DFT results

At the r²SCAN level, chalcopyrite AgAlTe2 shows a modulus of elasticity in shear of 17 GPa and a Young's modulus of 47 GPa. At the r²SCAN level, LiScF4 (I4/mcm) shows a modulus of elasticity in shear of 40 GPa and a Young's modulus of 107 GPa.